First-principles data

With DFT-r2SCAN, we obtain for an O atom (bonded to 1 In and 3 Zn; 2.76 Å from the defect) at an O vacancy holding one H (charge +1; as H on metal; the missing O was bonded to 2 In and 2 Zn; nearest metals Zn at 1.9 Å, In at 2.1 Å, In at 2.2 Å, Zn at 2.7 Å and Zn at 3.4 Å) in In-Zn-O in the amorphous phase (In:Zn at. ratio 1:2) (remark: not checked against measurements; a learned potential made the glass; includes a lasting rearrangement of the glass; without the cell's charged background, about 0.2 eV higher per unit of positive charge; with the core hole its sign may differ) an initial-state O 1s binding-energy shift (relative to its element's mean in the defect-free film) of 0.27 eV and an initial-state O 1s binding-energy shift (relative to the same atom without the defect) of -0.13 eV.
Calculations on an O atom (bonded to 2 In and 2 Ga; 3.65 Å from the defect) at an O vacancy with one H 2.8 Å away (charge -1; as H on metal; the missing O was bonded to 2 In and 2 Ga; the metals nearest to the vacant site are In at 1.8 Å, Ga at 1.9 Å, In at 2.2 Å, Ga at 2.5 Å and Ga at 3.6 Å) in In-Ga-O in the amorphous phase (In:Ga at. ratio 2:1) with DFT-r2SCAN (remark: not checked against measurements; a learned potential made the glass; metals trap two of the electrons, and in HSE06 such forms are almost never as stable as charge +1; includes a lasting rearrangement of the glass; without the cell's charged background, about 0.2 eV higher per unit of positive charge; with the core hole its sign may differ) yield an initial-state O 1s binding-energy shift (relative to its element's mean in the defect-free film) of 0.37 eV and an initial-state O 1s binding-energy shift (relative to the same atom without the defect) of -0.23 eV.
Calculations on an O atom (bonded to 2 In and 2 Zn; 2.70 Å from the defect) at an O vacancy holding two H (charge 0; as two H on metals; the missing O was bonded to 1 In and 3 Zn; nearest metals Zn at 1.8 Å, In at 1.9 Å, Zn at 2.0 Å, Zn at 3.2 Å and Zn at 3.2 Å) in low-density amorphous structure of InGaZnO₄ at 4.75 grams per cubic centimetre with DFT-r2SCAN (remark: not checked against measurements; a learned potential made the glass; includes a lasting rearrangement of the glass; with the core hole its sign may differ) yield an initial-state O 1s binding-energy shift (relative to its element's mean in the defect-free film) of 0.30 eV and an initial-state O 1s binding-energy shift (relative to the same atom without the defect) of 0.33 eV.
With DFT-r2SCAN, we obtain for an O atom (bonded to 1 In and 2 Ga; 3.09 Å from the defect) at an O vacancy holding one H (charge -1; as H on metal; the missing O was bonded to 1 In and 2 Ga; nearest metals In at 1.8 Å, Ga at 2.0 Å, Ga at 2.2 Å, Ga at 3.3 Å and Ga at 3.5 Å) in amorphous In-Ga oxide (In:Ga = 1:5) (remark: not checked against measurements; a learned potential made the glass; metals trap two of the electrons, and in HSE06 such forms are almost never as stable as charge +1; without the cell's charged background, about 0.2 eV higher per unit of positive charge; with the core hole its sign may differ) an initial-state O 1s binding-energy shift (relative to its element's mean in the defect-free film) of 0.65 eV and an initial-state O 1s binding-energy shift (relative to the same atom without the defect) of 0.21 eV.